{"compound": "Ag₂Al₂Bi₂Cl₈S₃", "space_group": "P6̄2c", "method": "r2SCAN+rVV10", "average QTAIM atomic volume of Ag [Å³]": 21.4, "average QTAIM atomic volume of Bi [Å³]": 24.2, "average QTAIM atomic volume of Al [Å³]": 4.5, "average QTAIM atomic volume of S [Å³]": 23.6, "average QTAIM atomic volume of Cl [Å³]": 32.6}
{"compound": "Cu₂O₈Ti₃", "space_group": "C2/m", "method": "r²SCAN", "elastic stiffness constant C44 [GPa]": 71.7, "elastic stiffness constant C55 [GPa]": 66.9, "elastic stiffness constant C66 [GPa]": 47.8, "elastic stiffness constant C15 [GPa]": 34.0, "elastic stiffness constant C25 [GPa]": 9.5, "elastic stiffness constant C35 [GPa]": -12.0}